First-principles data

Crystal & Case & Method & Remark & Result \\
\hline
amorphous In-Ga-Zn oxide (In:Ga:Zn = 5:1:6) & Zn atom (bonded to 5 O; 3.71 Å from the defect) at an O vacancy with one H 3.2 Å away (charge -1; as H on metal; the missing O was bonded to 1 In, 1 Ga and 1 Zn; the metals nearest to the vacant site are In at 1.7 Å, In at 2.0 Å, In at 2.3 Å, Zn at 2.3 Å and Zn at 3.7 Å) & r2SCAN meta-GGA & such values missed their lab check; a learned potential made the glass; the structure isn't a minimum in HSE06; metals trap two of the electrons, and in HSE06 such forms are almost never as stable as charge +1 & quadrupole coupling C_Q of ⁶⁷Zn -13.2 MHz; field-gradient asymmetry η 0.54 \\
*HCOOH + *F → *HCOO + *HF on Pt(111) & - & harmonic transition-state theory on r2SCAN+rVV10//rev-vdW-DF2 & the same calculation in rev-vdW-DF2 missed its lab check on barriers & log10 of the backward rate constant in s⁻¹ (300 °C, per site at unit coverages) 6.4 \\
decomposition of adsorbed Ti(CH$_{3}$)Cl$_{3}$ to adsorbed Ti(CH$_{2}$)Cl$_{3}$ and adsorbed H on silicon-terminated C54 TiSi$_{2}$(111) with 5.9 preadsorbed iodine atoms per square nanometer & in-plane cell area 1.36 nm² & harmonic transition-state theory on optB88-vdW//rev-vdW-DF2 & the same calculation in rev-vdW-DF2 missed its lab check on clean surfaces' barriers; the layer has a lower arrangement that the search missed; the surface itself rearranges; may be too fast, as any rise to the separated fragments isn't counted & log10 of the reaction probability per collision from the gas (300 °C, if the layer doesn't block it) -15.5 \\
amorphous Ga-Zn oxide (Ga:Zn = 1:2) & O atom (of a hydroxyl; neighbours Ga at 1.91 Å (which has 4 O), Zn at 2.02 Å (4 O); H at 0.984 Å; 0.98 Å from the defect) at interstitial H (charge +1; as a hydroxyl; nearest metals Ga at 2.5 Å, Zn at 2.5 Å, Zn at 2.8 Å, Ga at 3.0 Å and Zn at 3.3 Å), 1 eV broadening, energy scale calibrated to ZnO's measured peak & r2SCAN with a full core hole & not checked against measurements; a learned potential made the glass; includes a lasting rearrangement of the glass & peak cross-section of the O K-edge absorption (1st of 3 peaks) 1.15 Mb; peak cross-section of the O K-edge absorption (2nd of 3 peaks) 1.61 Mb; peak cross-section of the O K-edge absorption (3rd of 3 peaks) 0.41 Mb \\